Simulation summary

crystal  symmetry  method  bulk modulus [GPa]
Mg2ThS4  Cmmm  SevenNet-l3i5 (machine-learned potential)  48
Al4Sb3As  P2_1  PET-OMAD-S+D3(BJ) (machine-learned potential)  58
V2Al3  C2/m  PET-OMAD-S (machine-learned potential)  128
Ti3Ta2NbCu3Ru3  Cmm2  PBEsol  207